Ga3LaBaO7 (Cmm2, no. 35) was studied in r2SCAN, where its electron effective mass m* equals 0.40 m_0.

CdHg2Se3 (Cc, no. 9) was studied in GW (G0W0 from HSE06), where its calculated VBM–CBM gap equals 0.5 eV.